CCSD(T)//ωB97X-D3(BJ) predicts that the gas-phase dissociative ionization e⁻ + SnH3(NEt2) → SnH3 + NEt2⁺ (rearranged) + 2 e⁻ (remark: not checked against measurements) has a thermodynamic threshold (T = 0 K) of 7.74 eV.

RPBE//rev-vdW-DF2 predicts that Co(CH2CHCH2)(CO)3* → Co(CO)3* + CH2CHCH2* on CoSi2(111) with Si termination and a N(CH3)2 precoverage of 2.7 per nm² (1.49 nm² of surface per periodic cell) (remark: the path may rise further; a lower path may have been missed; only an estimate, as no saddle converged; the reactant is unbound in this method, so this means little) has an energy barrier for the surface reaction from the adsorbed initial state of 1.36 eV.

r2SCAN predicts that an interstitial Ir atom in amorphous hydrogenated silicon carbonitride, a-SiCN:H, containing 21 at.% H (+1 charge state, Fermi level at the middle of the gap, averaged over supercells using the most stable site in each) (remark: not checked against measurements; the glass is a bond-switching model; the guest binds to a flaw of the glass in some cells) has an E_sol vs. bulk Ir of -0.02 eV and a dissolution energy with respect to a free Ir atom of -7.12 eV.

ωB97M-V//r²SCAN+rVV10 predicts that a freestanding WS2 monolayer with adsorbed CO2 (molecular adsorption, coverage 0.72 nm⁻²) (remark: not checked against measurements) has a binding energy to the surface (negative if bound) of -0.20 eV.

HSE06 on r²SCAN+rVV10 geometries predicts that zincblende Zn0.67Mg0.33O with 12.5% In and 6.25% charge-compensating vacancies on the cation sublattice (stress-free, Zn23Mg16In6O48 SQS supercell, one configuration) (remark: this method missed its lab check) has a calculated band-gap energy (counting any defect levels) of 2.5 eV.

r²SCAN+rVV10 predicts that clean InP(110) with adsorbed BF3 (molecular adsorption, coverage 0.68 nm⁻²) has a shortest bond from adsorbate B to surface P of 2.13 Å and a maximum change in B–F bond length upon adsorption of 0.097 Å.

PBEsol gives a 4-atom Bi nanocluster on Mo(110) with O occupying threefold hollows in a (2×1) superstructure at 50% of a monolayer (lowest total energy among the structures sampled, no cluster-surface reaction) (remark: the same calculation in r2SCAN+rVV10 missed its lab check; a larger cell may hold a lower, longer shape; the flat form isn't level) an energy gain per atom on clustering of isolated adatoms (positive if clustering is favorable) of -0.19 eV, a binding energy of one atom to the rest of the adsorbed cluster, relative to an isolated adatom (positive if bound) of -0.69 eV, an Eb = (E_slab + n E_atom − E_cluster/slab)/n of 3.08 eV and a splitting energy into 2-atom + 2-atom adsorbed clusters of -0.70 eV.

r²SCAN on HSE06 geometries gives the Vac_O–Mg_Zr complex in monoclinic zirconium(IV) oxide (charge -1, spin 1/2, on the O site with 3 Zr at a mean 2.09 Å, about C1 symmetry, nucleus: O with 4 Zr at 2.12 to 2.27 Å, 4.95 Å from the atom with the most spin) (remark: in a test radical the isotropic part was over 25% off the all-electron value) an isotropic part of the ¹⁷O hyperfine tensor of -7.36 MHz and an anisotropic ¹⁷O hyperfine coupling constant b (A∥ = a + 2b) of -1.22 MHz.

RPBE//rev-vdW-DF2 predicts that the decomposition of Al(CH3)2Cl* to Al(CH3)Cl* + CH3* on PF3-covered Al/Ir-terminated IrAl(110) at 2.9 PF3/nm² (1.02 nm² of surface per periodic cell) (remark: a bond is so stretched that an adsorbate may be little more than its pieces; it may split as it lands; the saddle has no imaginary mode on a rigid slab) has an energy barrier for the surface reaction from the adsorbed initial state of 0.25 eV.

r²SCAN+rVV10 gives the reaction F* + H* → HF(g) (recombinative desorption) at an adatom and the nearest rest atom (Ge-F and Ge-H) on otherwise clean Si(111)-2×2 with adatoms (1.54 nm² cell) a R(F-H) in the transition-state geometry, new bond of 1.19 Å, a TS bond length of the Ge–H bond that is cleaved of 1.79 Å, a TS bond length of the Ge–F bond that is cleaved of 2.08 Å and a lower bound on the imaginary frequency of the transition state of 785 1/cm.

LAK on r²SCAN geometries gives manganese-doped InP (F-43m) with a dopant concentration of 6.1×10²⁰ atoms/cm³ (3.12% of the indium replaced) (neutral dopants in periodic images, cell of undoped host at r2SCAN+rVV10, -43m, no SOC) (remark: the same calculation in HSE06 missed its lab check; the mass is rough, as the band is strongly mixed) a hole effective mass from the plasma frequency of 0.629 m_0 and an unscreened plasma frequency of 1.16 eV.

DD-r²SCAN predicts that Y on Al's site next to Zr on Al's site in wurtzite AlN in P63mc (in its lowest form at each charge) (remark: not checked against measurements) has an algebraically smallest eigenvalue of Pij, the elastic dipole tensor, in the 0 charge state (positive if the crystal expands) of 18.9 eV, an intermediate eigenvalue of the elastic dipole tensor in charge state 0 (positive for lattice expansion) of 35.5 eV and a largest principal value of the elastic dipole tensor in charge state 0 (positive for lattice expansion) of 38.2 eV.

LC-ωPBE-D3(BJ)/SMD//B3LYP-D4 predicts that the reaction Ge(OH)3-OH + F⁻ (Ge–O cleavage, aq) (3 additional explicit water molecules, 1 M etchant, associative mechanism) (remark: this method missed its lab check) has a G_rel of the intermediate (adduct, 25 °C, separated reactants as reference) of 19.9 kJ mol⁻¹, a ΔG(separated reactants → TS2) for Ge–O bond cleavage with 2 transfers of H at 25 °C of 78.4 kJ mol⁻¹ and a ΔG of the product complex vs. separated reactants (25 °C) of 51.7 kJ mol⁻¹.

RPBE on rescaled r²SCAN geometries gives a free-standing 0.64 nm thick (111) film of triniobium aluminide (Nb3Al) in Pm-3n (9 atomic planes, top and bottom surfaces terminated by aluminum) (remark: this method missed its lab check on elements' work functions) a work function Φ of 3.79 eV.

LAK on r²SCAN geometries predicts that a Ga atom (bonded to 5 O; 2.27 Å from the defect) at interstitial H (charge -1; as a hydroxyl; nearest metals Ga at 2.3 Å, Ga at 2.4 Å, Ga at 2.6 Å, Ga at 2.7 Å and Ga at 2.8 Å) in amorphous In-Ga-Zn oxide (In:Ga:Zn = 1:4:1) (remark: such values missed their lab check; a learned potential made the glass; metals trap two of the electrons, and in HSE06 such forms are almost never as stable as charge +1; includes a lasting rearrangement of the glass) has a ⁷¹Ga C_Q of -17.8 MHz.

PW6B95-D3(BJ)//ωB97X-D3(BJ) gives the gas-phase ligand exchange Ta((CH3)3CN)(N(CH3)2)3 + SiH2Cl2 → TaH((CH3)3CN)(N(CH3)2)2 + SiHCl2N(CH3)2 (remark: not checked against measurements) a reaction enthalpy ΔHr (298 K) of 17.6 kJ mol⁻¹.

TASK on r²SCAN geometries predicts that heavily zirconium-doped GaN (P63mc, 2.78% of the gallium replaced, 1.2×10²¹ dopant atoms/cm³) (periodically repeated neutral dopants, lattice constants fixed at the undoped r2SCAN values, no SOC) (remark: not checked against measurements) has an ε̄ − EV of the second-lowest Zr d level in the conduction band of 5.31 eV, an onset of the second-lowest Zr d-derived conduction-band level above the VBM of 5.04 eV, a second-lowest Zr d CB-level top, E − E_VBM of 5.64 eV, a fractional occupation of the second-lowest Zr d level in the CB of 0.0 % and a fraction on the zirconium atom of the second-lowest Zr d level in the conduction band of 37 %.

r2SCAN gives an added B atom in a-Pd80Si20 (largest-void insertion with ionic relaxation, mean of the per-site values) (remark: a learned potential made the glass) a net Bader charge on B at the saddle point of the lowest-barrier jump of 0.45 e, a volume enclosed by the zero-flux surfaces around B at the lowest-barrier hop's saddle point of 6.4 Å3, a magnetic moment on B at the transition state for the lowest-energy-barrier hop of 0 μ_B and a dNN(B) at the saddle point of the lowest-barrier hop of 1.98 Å.

r²SCAN+rVV10 gives ClF3 adsorbed on aminated monoclinic HfO2(001), with 3.8 bridging NH2 and 3.8 bridging OH per nm² (coverage 0.95 per nm², reacted: split into FCl (unbound) and 2 × F (on Hf), 2 Cl-F bonds opened) (remark: not checked against measurements; the surface is metastable, as it has a lower form; other products may be lower) an energy of reactive adsorption from the gas phase, negative for exothermic adsorption of -3.72 eV.

r2SCAN predicts that Mn on Ga's site at the Ga core of the perfect 60° dislocation in gallium monoarsenide (GaAs) in F-43m (Burgers vector 1/2⟨110⟩, line along ⟨110⟩, glide plane (111), core structure: glide set, with a 5/7 ring and a single period, one defect per 16.0 Å of line) (remark: not checked against measurements) has a 0/-1 charge-state transition energy in the bulk crystal, away from the dislocation, referenced to the bulk valence band edge of 0.11 eV.

r²SCAN+rVV10 predicts that a loss peak (mostly the symmetric C-H stretch of CH3 bonded to O) in the infrared difference spectrum (after less before, reacting groups only, field normal to the surface, 20 cm-1 line width) of the step O-Hf(OMe)3* → O-HfH(OMe)2* + H2C=O (earlier: Hf(OMe)4 monomer binds at O-H and loses OMe as MeOH) on SiO2(101) (α-cristobalite, 4.9 single silanols/nm²) (cell covering 1.6 square nanometres) (remark: not checked against measurements; the product may have lower forms) has an equivalent single-line IR intensity of the bleach (peak-height basis, per cell) of 72 km/mol.

r2SCAN gives N on O's site next to Si on Y's site in cubic Y2O3 in Ia-3 (charge +4, C1 symmetry, local vibrational mode: the 6th highest of 6, shared by the defect's N and Si) an angle between ⟨111⟩ and the displacement of the defect N atom of 14 degrees.

HSE06 predicts that the N_O–Mg_Al complex in corundum (aluminum(III) oxide) (charge 0, spin 1, about C1 symmetry, nucleus: O with 4 Al at 1.85 to 2.01 Å, 2.63 Å from the atom with the most spin) has an isotropic part of the ¹⁷O hyperfine tensor of -4.84 MHz, an anisotropic ¹⁷O hyperfine coupling constant b (A∥ = a + 2b) of -4.36 MHz, a ¹⁷O NQCC of 1.97 MHz, a quadrupole asymmetry parameter of 0.42, a net unpaired spin inside the atomic Voronoi polyhedron of 0.045 electrons and a PAW-sphere s spin population of the atom of 0.002 electrons.

optB86b-vdW on r²SCAN geometries predicts that Ca_Cu in copper (Cu) in Fm-3m (remark: not checked against measurements) has an E_sol(Ca) vs. bulk Ca of 1.02 eV.